At the r²SCAN level, ScCrAs2 (space group R-3m) shows a states at the Fermi level of 0.11 per eV per atom.
At the r²SCAN level, LaPd2Si (space group Cmcm) shows a states at the Fermi level of 0.54 per eV per atom.
According to r²SCAN, Nb3Be2 (space group P4/mbm) has a states at the Fermi level of 0.85 per eV per atom.
According to r²SCAN, Mg6Ga5 (space group C2/m) has a states at the Fermi level of 0.34 per eV per atom.
According to r²SCAN, TiTaGeC (space group P6_3mc) has a states at the Fermi level of 0.47 per eV per atom.
According to r²SCAN, Pd5In2Bi (space group I4/mmm) has a states at the Fermi level of 0.38 per eV per atom.
According to r²SCAN, Gd2HfN3 (space group P-3m1) has a states at the Fermi level of 0.18 per eV per atom.
According to r²SCAN, Sc3C2 (space group R-3c) has a states at the Fermi level of 0.60 per eV per atom.
At the r2SCAN+rVV10 level, Y2S (space group P4/nmm) shows a states at the Fermi level of 0.34 per eV per atom.
At the r²SCAN level, Ca6Pt2N (space group P2_1/c) shows a states at the Fermi level of 0.45 per eV per atom.
At the r²SCAN level, La3Au2N (space group Cmcm) shows a states at the Fermi level of 0.59 per eV per atom.
At the r2SCAN+rVV10 level, Sn6SbSe3S2 (space group C2/m) shows a states at the Fermi level of 0.27 per eV per atom.
According to r²SCAN, Ti2TaAl3 (space group Cmmm) has a states at the Fermi level of 0.59 per eV per atom.
At the r²SCAN level, ZrPtSi (space group Pnma) shows a states at the Fermi level of 0.085 per eV per atom.
At the r²SCAN level, CaPdAg2 (space group Cmcm) shows a states at the Fermi level of 0.34 per eV per atom.
According to r2SCAN+rVV10, La4SnAsSe2 (space group P2/m) has a states at the Fermi level of 0.30 per eV per atom.
At the r²SCAN level, Ce2Fe12Co5 (space group R-3m) shows a states at the Fermi level of 0.98 per eV per atom.
According to r²SCAN, Hf2CS (space group R3m) has a states at the Fermi level of 0.084 per eV per atom.
According to r²SCAN, BiZrSi2O8 (space group I-4m2) has a states at the Fermi level of 0.21 per eV per atom.
At the r²SCAN level, La2Pd6Zn (space group P-3m1) shows a states at the Fermi level of 0.26 per eV per atom.
According to r2SCAN+rVV10, La5Ga2Bi2 (space group Cmce) has a states at the Fermi level of 0.54 per eV per atom.
According to r²SCAN, Sr2AuSn6 (space group Amm2) has a states at the Fermi level of 0.36 per eV per atom.
According to r²SCAN, LaNiCuSi2 (space group I-4m2) has a states at the Fermi level of 0.42 per eV per atom.
According to r²SCAN, Ti4Ru5Ga (space group P4/mmm) has a states at the Fermi level of 0.21 per eV per atom.